When the etch step (*NH)SiF2(CH3) + HCl(g) → *NH2 + SiClF2(CH3)(g) (HCl breaking the last Si-N back bond) on α-cristobalite SiO2(101) with 4.9 single silanols per nm² (1.63 nm² cell) is calculated with r2SCAN+rVV10, the r(N–H) (newly formed bond, product) is 1.01 Å. When the etch step (*N)Si(OH)3 + H2O(g) + H2O(g) → *NH + H2O(g) + Si(OH)4(g) (H2O breaking the last Si-N back bond, with a second H2O as the proton's relay; once the site has reacted with 2 H2O) on amorphous Si3N4 with 4.3 NH2 and 4.3 NH per nm² (at the Si that starts bonded to O at 1.62, O at 1.64, O at 1.64 and N at 1.75 Å, whose 1.75 Å bond breaks, 1.16 nm² cell) is calculated with r2SCAN+rVV10 (remark: its edge-sharing tetrahedra may be unusually reactive; one patch of a glass that a learned potential made; one site of one small amorphous model; the surface is metastable, as it has a lower form), the r(N–H) (newly formed bond, product) is 1.02 Å.